DFT results

Within r2SCAN, an In atom (bonded to 5 O at 2.05 to 2.33 Å) in melt-quenched amorphous InGaZnO4 (quench rate 3 K/ps) (defect-free, melt-quenched sample 2) (remark: such values missed their lab check, which had only other elements; a learned potential made the glass) is found to have a nuclear quadrupole interaction constant C_Q(¹¹⁵In) of -183 MHz and a quadrupolar asymmetry parameter η_Q of 0.85.